HSE06 gives C on O's site next to interstitial Cu in α-quartz SiO2 (P3221) (charge 0, spin 1/2, about C1 symmetry, nucleus: Cu with 1 C at 1.82 Å and 1 O at 1.94 Å, part of the defect, 1.82 Å from the atom with the most spin) (remark: transition-metal guests' couplings missed their lab check; the orbital term is left out, and may be large) an anisotropic part (A∥ − A_iso)/2 of the ⁶³Cu hyperfine interaction of -53.8 MHz.